{"formula": "(010)-oriented β-Ga₂O₃ with a hydroxylated surface, 5.8 terminal and 5.8 bridge-bonded OH per nm²", "case": "reaction OH* + NH3 → NH2* + H2O (surface group's replacement), surface cell area 1.37 nm²", "xc": "r²SCAN+rVV10", "zero-point correction to the activation barrier (from the adsorbed state) [eV]": -0.15, "zero-point correction to the transition-state energy (relative to the separated reactants) [eV]": -0.01, "zero-point correction to the adsorption energy before reaction [eV]": 0.14, "zero-point correction to the reaction energy (from the separated reactants to the separated products) [eV]": -0.02}
{"formula": "hydroxylated anatase TiO₂(001) surface with a terminal OH density of 4.7 nm⁻²", "case": "reaction O-H* + O-Ti(OH)3* → (O)2Ti(OH)2* + H2O (condensation; following O-H* + TiCl4 → O-TiCl3* + HCl and then O-TiCl3* + H2O → O-TiCl2(OH)* + HCl and then O-TiCl2(OH)* + H2O → O-TiCl(OH)2* + HCl and then O-TiCl(OH)2* + H2O → O-Ti(OH)3* + HCl; the grafted Ti is bonded to two O of the surface), surface cell area 1.28 nm²", "xc": "r²SCAN+rVV10", "zero-point correction to the activation barrier [eV]": -0.07, "zero-point correction to the reaction energy (to the separated products) [eV]": -0.07}
{"formula": "bare In0.5Ga0.5As(110)", "case": "etch step *GaCl + HCl(g) → *GaCl-Cl + H (on 1 As), where Cl is shared with In (HCl splitting its H-Cl bond; once the site has reacted with 1 HCl), 1.46 nm² cell", "xc": "r²SCAN+rVV10", "remark": "the alloy is an ordered stand-in; the molecule first splits at other atoms", "zero-point correction to the activation barrier (from an intermediate) [eV]": -0.01, "zero-point correction to the transition-state energy (relative to the separated reactants) [eV]": 0.03}
{"formula": "otherwise adsorbate-free InP(110) surface", "case": "reaction AsH3(g) + Cl* → AsH2* + HCl(g) (exchange with a surface group; the molecule's H atom bonds to the surface group's Cl atom, and the rest of the molecule stays on the surface) at a surface In atom, with an H-terminated P neighbour, 1.47 nm² supercell", "xc": "r²SCAN+rVV10", "remark": "the saddle may be that of another motion", "zero-point correction to the activation barrier (from the adsorbed state) [eV]": -0.04, "zero-point correction to the transition-state energy (relative to the separated reactants) [eV]": 0.02}
{"formula": "α-cristobalite SiO2(101) with 4.9 single silanols per nm²", "case": "reaction O-SiF3* + H2O → O-SiF2(OH)* + HF (co-reactant's ligand exchange; following O-H* + SiF4 → O-SiF3* + HF; the grafted Si is bonded to one O of the surface), 1.63 nm² cell", "xc": "r²SCAN+rVV10", "zero-point correction to the activation barrier (from the adsorbed state) [eV]": -0.11, "zero-point correction to the transition-state energy (relative to the separated reactants) [eV]": 0.00, "zero-point correction to the adsorption energy before reaction [eV]": 0.11, "zero-point correction to the reaction energy (from the separated reactants to the separated products) [eV]": 0.01}
{"formula": "diamond (111) (H-terminated apart from the reacting site)", "case": "reaction SiH2(g) → SiH2* (addition to dangling bonds; the Si atom bridges the two sites) at two neighbouring top atoms (bare C and bare C), surface cell area 0.88 nm²", "xc": "r²SCAN+rVV10", "zero-point correction to the activation barrier (from the adsorbed state) [eV]": -0.03}
{"formula": "Cl-terminated Si(100)-(2×1), one Cl per dimer atom", "case": "etch step (*Si)2(*SiCl)SiCl + Cl(g) → (*Si)(*SiCl)SiCl2 + *Si• (Cl• breaking the Si-Si back bond; biaxially strained by +2%), surface unit cell of 1.23 nm²", "xc": "r²SCAN+rVV10", "remark": "the saddle may be that of another motion", "zero-point correction to the activation barrier (from the adsorbed state) [eV]": 0.00}
{"formula": "Si₀.₅Ge₀.₅ (100) (2x1, H termination, 1 H/dimer atom)", "case": "reaction Si-H* + AlCl3 → Si-AlCl2* + HCl (ligand exchange on a hydrogen-ended surface), surface cell area 1.22 nm²", "xc": "r²SCAN+rVV10", "remark": "one random arrangement of the alloy", "zero-point correction to the activation barrier (from the adsorbed state) [eV]": -0.09, "zero-point correction to the transition-state energy (relative to the separated reactants) [eV]": -0.07, "zero-point correction to the adsorption energy before reaction [eV]": 0.02, "zero-point correction to the reaction energy (from the separated reactants to the separated products) [eV]": -0.04}
{"formula": "Ge(111)-Cl surface", "case": "reaction GeCl2(g) + Cl* → GeCl3* (insertion in a surface bond) at a surface Ge atom, surface cell area 1.25 nm²", "xc": "r²SCAN+rVV10", "zero-point correction to the activation barrier (from the adsorbed state) [eV]": 0.01, "zero-point correction to the transition-state energy (relative to the separated reactants) [eV]": 0.02, "zero-point correction to the adsorption energy before reaction [eV]": 0.01, "zero-point correction to the reaction energy (from the separated reactants to the product) [eV]": 0.04}
{"formula": "β-phase Si₃N₄(0001) with surface group densities of 6.0 nm⁻² (NH₂) and 6.0 nm⁻² (NH)", "case": "reaction Hf-N-H* + TiCl4 → Hf-N-TiCl3* + HCl (next cycle's ligand exchange; following N-H* + HfCl4 → N-HfCl3* + HCl and then N-HfCl3* + NH3 → N-HfCl2(NH2)* + HCl and then N-HfCl2(NH2)* + NH3 → N-HfCl(NH2)2* + HCl and then N-HfCl(NH2)2* + NH3 → N-Hf(NH2)3* + HCl; the grafted Hf is bonded to one N and two NH2 of the surface), surface cell area 1.50 nm²", "xc": "r²SCAN+rVV10", "remark": "the saddle covers only a later part of the step; the saddle may be that of another motion", "zero-point correction to the activation barrier (from the start of the path) [eV]": -0.16, "zero-point correction to the transition-state energy (relative to the separated reactants) [eV]": -0.12}
{"formula": "AlN(101̄0) with NH₂ and H coadsorbed on all surface Al and N sites, respectively (one per site)", "case": "reaction N-AlMe2* + H → N-AlMe(CH2)* + H2 (hydrogen abstraction by a radical; following N-H* + AlMe3 → N-AlMe2* + CH4; the grafted Al is bonded to one N and one NH2 of the surface), 0.93 nm² surface cell", "xc": "r²SCAN+rVV10", "zero-point correction to the activation barrier (from the adsorbed state) [eV]": -0.14, "zero-point correction to the adsorption energy before reaction [eV]": 0.09}
{"formula": "unpassivated, adsorbate-free Ge(001) surface, 2×1", "case": "reaction In (second layer) + Ge (top layer) → In (top layer) + Ge (second layer) (direct exchange between the top two layers; the two bonded atoms swap places directly, with no adatom or vacancy to help), surface cell area 2.56 nm²", "xc": "r²SCAN+rVV10", "remark": "the reference surface relaxed to a lower form", "zero-point correction to the activation barrier [eV]": -0.02}